First-principles data

Calculations on interstitial hydrogen in amorphous InGaZnO$_{4}$ (168-atom model no. 2) with DD-PBE0 + transition-state theory with r²SCAN prefactors (remark: a learned potential made the glass; the activation energy is too high, to judge by measurements) yield a log10 of the diffusion prefactor in cm²/s (charge +1, 100 to 400 °C) of -2.1.